Computed values

A two-dimensional (2D) nanosheet of Ge2PtS2Te2 (C2/m) (2 monolayers) was studied in HSE06+D3, where its E_vac − E_CBM equals 4.86 eV. A two-dimensional (2D) nanosheet of InSiS3 (P-31m) (number of layers: 1) was studied in r²SCAN+D3(BJ), where its E_vac − E_CBM equals 4.17 eV. A two-dimensional (2D) nanosheet of MgCaP2Se6 was studied in DFT-LDA, where its E_vac − E_CBM equals 4.37 eV. Experiment gives BaTiO3 (phase not stated) an electron affinity of 3.82 eV (conduction band minimum relative to vacuum). A (010) slab of barium titanium oxide BaTiO3 (C2/c) (film thickness 10.8 Å) was studied in r2SCAN meta-GGA, where its E_vac − E_CBM equals 1.45 eV. The (11-20) surface of K5AuP2 (R-3m) (13.9 Å film) was studied in mBEEF, where its E_vac − E_CBM equals 2.23 eV. A (11-20) slab of lithium barium phosphide LiBaP (P63/mmc) (film thickness 9.0 Å) was studied in DFT (PBEsol), where its E_vac − E_CBM equals 2.09 eV. Within r²SCAN+rVV10, a two-dimensional (2D) nanosheet of nickel bismuth fluoride NiBi2F8 (C2/m) (2 monolayers) (remark: not the ground state) is found to have an E_vac − E_CBM of 5.10 eV. Within HSE06 hybrid DFT, a (001) film of CsNaZnS2 (about 8 Å thick (on the ordered crystal's own axes), with Se for the outermost S) is found to have an E_vac − E_CBM of 2.19 eV. A (010) slab of Al2In2PSb3 (Cm) (film thickness 4.4 Å) was studied in BEEF-vdW, where its E_vac − E_CBM equals 3.76 eV. A (010) slab of potassium tin telluride K2Sn3Te5 (C2/m) (film thickness 9.0 Å) was studied in HSE06 hybrid DFT, where its E_vac − E_CBM equals 4.17 eV. The (010) surface of ScInGa2N4 (C2/m) (7.8 Å film) was studied in TASK, where its E_vac − E_CBM equals 4.12 eV. Within r2SCAN meta-GGA, the (010) surface of SrLaCuSe3 (P21/m) (4.1 Å film) is found to have an E_vac − E_CBM of 2.86 eV. A (100) slab of ordered Sc0.5Al0.5N (P4/nmm) (film thickness 12.3 Å) was studied in r²SCAN+rVV10, where its E_vac − E_CBM equals 3.02 eV. A two-dimensional (2D) nanosheet of ordered MoS1.5Te0.5 (P2/m) (3 monolayers) was studied in DFT-LDA (remark: doubtful), where its E_vac − E_CBM equals 4.96 eV. A (010) slab of Ag2SiSe3 (P21/c) (film thickness 6.9 Å) was studied in N12, where its E_vac − E_CBM equals 3.65 eV. A two-dimensional (2D) nanosheet of tantalum molybdenum rhenium sulfide TaMo3ReS10 (Cm) (number of layers: 1) was studied in HSE06+D3(BJ), where its E_vac − E_CBM equals 4.58 eV. Within r2SCAN meta-GGA, the (11-20) surface of Ga3AlP2Sb2 (R3m) (10.2 Å film) is found to have an E_vac − E_CBM of 4.22 eV. A (010) slab of BiAsS3 (Pnma) (film thickness 3.8 Å) was studied in DFT-LDA, where its E_vac − E_CBM equals 3.61 eV. Within OFR2, a (110) slab of francium sodium aluminum chloride Fr2NaAlCl6 (Fm-3m) (film thickness 14.6 Å) is found to have an E_vac − E_CBM of 2.50 eV. Within DFT (PBEsol), the (100) surface of Mg2AgAlSe4 (I-42m) (8.9 Å film) is found to have an E_vac − E_CBM of 4.66 eV. Within HISS, a (010)-oriented film of BiSb3Te6 (film thickness ~8 Å, plane indexed on the ordered lattice, S replacing the outermost Te atoms) is found to have an E_vac − E_CBM of 4.30 eV. Within vdW-DF-cx, a (100)-oriented film of CdRb2F2Cl2 (film thickness ~9 Å, plane indexed on the ordered lattice, Hg replacing the outermost Cd atoms) is found to have an E_vac − E_CBM of 2.20 eV. A (100) slab of zircon VTbO4 (film thickness 10.7 Å) was studied in r2SCAN meta-GGA, where its E_vac − E_CBM equals 4.57 eV. A (11-20) slab of magnesium tin fluoride MgSnF6 (R-3) (film thickness 5.3 Å) was studied in r2SCAN meta-GGA, where its E_vac − E_CBM equals 4.29 eV.